Computed values

r2SCAN+rVV10 gives YTl₂LiCl₆ (R3̄, #148) a cell volume per atom of 26 Å3/atom.